DFT results

[DFT (r2SCAN)] ordered Mg0.125Cd0.125Hg0.75S [No. 111], neutral Cd on the Hg site (site 1 of 3), 32-atom simulation cell, with respect to the elemental phases: formation enthalpy = -1.19 eV
[DFT (r2SCAN)] Ba3In5 [P63/mmc], neutral In-on-Ba antisite (18-fold site), 32-atom cell: density of states within about 0.4 eV of the Fermi energy = 0.517 states/eV per atom
[LAK] ordered Sn0.5Ge0.5 [No. 115], Sb dopant on a Sn site (site 1 of 2), sublattice concentration 1/16: density of states within about 0.4 eV of the Fermi energy = 0.145 states/eV per atom
[vdW-DF-cx] NbIr [No. 51], Mo dopant on a Nb site (site 2 of 2), sublattice concentration 1/12 (remark: doubtful: it includes the strain energy of another functional's geometry): energy of substitution = 0.41 eV
[DFT-PBEsol] ScHfZr6 [No. 38], neutral Zr on the Sc site, 32-atom simulation cell: density of states within about 0.4 eV of the Fermi energy = 1.016 states/eV per atom
[hybrid DFT (HSE06)] Fe3RuP4 [No. 5]: computed band-gap energy = 0.00 eV
[DFT (r2SCAN)] Sc8CS4 [No. 166]: density of states within about 0.4 eV of the Fermi energy = 0.538 states/eV per atom
[BLYP] BaSrSi [No. 62]: B_0 = 25 GPa
[HISS] Sr4GaBi [No. 15], Pb dopant on a Bi site, sublattice concentration 1/4: density of states within about 0.4 eV of the Fermi energy = 0.507 states/eV per atom
[DFT (r2SCAN)] Sr2SiCN4 [No. 12], Ga dopant on a Si site, sublattice concentration 1/4: net spin magnetization integrated over the cell = 0.999 μB, highest spin magnetic moment among all atomic sites = 0.344 μB
[HISS] Mg2Cd3S5 [R-3m], (11-20) surface, 5.6 Å film: ionization potential (IP) = 5.36 eV
[DFT-PBEsol] Nb4SnC2P [P-6m2]: stiffness matrix element C33 = 320.2 GPa, stiffness matrix element C44 = 130.8 GPa, VRH Poisson's ratio = 0.272, polycrystalline longitudinal sound velocity = 6.630 km s⁻¹, transverse acoustic velocity v_T in polycrystalline form = 3.713 km s⁻¹, Θ_D (elastic) = 505.3 K
[DFT (LDA)] ScTaC2 [No. 59]: density of states within about 0.4 eV of the Fermi energy = 0.161 states/eV per atom
[DFT-PBEsol] MnRh2Si [No. 225]: a = 5.912 Å, density ρ = 9.287 g cm⁻³, nearest-neighbor distance averaged over all atoms = 2.560 Å, avg. distance from Si to its 8 NNs = 2.560 Å
[hybrid DFT (HSE06)] Cu2CdSiSSe3 [Cm], (010) surface, 8.0 Å film: computed band-gap energy = 2.27 eV
[DFT (LDA)] ordered Zr0.75Ti0.25Te2 [No. 166] (remark: doubtful): density of states within about 0.4 eV of the Fermi energy = 0.404 states/eV per atom
[DFT-PBEsol] Zr5Ge4 [No. 193], Mo dopant on a Zr site (8-fold site), sublattice concentration 1/20: density of states within about 0.4 eV of the Fermi energy = 0.428 states/eV per atom
[BEEF-vdW] Hf4Ni3P8 [No. 115], Se dopant on a P site (site 3 of 4), 6.25% Se-doped: density of states within about 0.4 eV of the Fermi energy = 0.450 states/eV per atom
[DFT (r2SCAN)] Hf4MoC5 [R-3m] (remark: doubtful: the cell's symmetry or starting geometry may have kept it from a lower structure): density of states within about 0.4 eV of the Fermi energy = 0.198 states/eV per atom
[DFT-PBEsol] Mo2Ga2C [No. 194], Ge dopant on a Ga site, sublattice concentration 1/16: energy of substitution = -0.04 eV
[DFT-PBEsol] In2VFCl4 [P4/mmm]: net spin moment = 0.25 μB per atom
[PBEsol+DMFT] manganese pyroantimonate [No. 227] (remark: not the ground state): largest persistent d-electron local moment in the paramagnet = 4.897 μB, maximum instantaneous local moment of a d shell = 4.907 μB
[r2SCAN+rVV10] Ti2MnTe6 [No. 12], two-dimensional crystal, 2L: energy of cleavage = 0.38 J/m²
[hybrid DFT (HSE06)] ordered Sn0.0625Ge0.0625Si0.875 [No. 1]: computed highest occupied to lowest unoccupied eigenvalue gap = 0.172 eV, computed max. energy gap near E_F = 0.203 eV
[BEEF-vdW] La3PdGe3 [No. 44], (100) surface plane, 10.6 Å thick film (remark: doubtful: it includes the strain energy of another functional's geometry): surface formation energy = 0.92 J/m²
[HSE03] IrNi6Ag [No. 123]: density of states within about 0.4 eV of the Fermi energy = 0.466 states/eV per atom, spin polarization ratio near the Fermi energy = -50.29 %, highest spin magnetic moment among all atomic sites = 0.988 μB
[HSE06+D3] thiodithiazyl dichloride [No. 4], two-dimensional crystal, 3L: nearest-neighbor distance averaged over all atoms = 1.795 Å, thickness t measured between outermost atomic centres = 11.94 Å, average layer spacing d_avg = 4.562 Å
[hybrid DFT (HSE06)] CaSn2 [R-3m], Cd substituting for Sn (6-fold site), 1 in 16: energy of substitution = 0.21 eV
[r2SCAN+D3(BJ)] Hf4MoPd [No. 123], (110) surface plane, 4.7 Å thick film: surface formation energy = 2.16 J/m²
[hybrid DFT (HSE06)] MgZnW2O8 [P2]: cell volume per atom = 11.0 Å^3/atom
[MACE-MPA-0 (machine-learned potential)] Ti2Pt3 [No. 63], (010) surface plane, 7.1 Å thick film: surface formation energy = 1.44 J/m²
[DFT (r2SCAN)] MgScAu2 [No. 194], (10-10) surface plane, 11.8 Å thick film: surface formation energy = 1.55 J/m²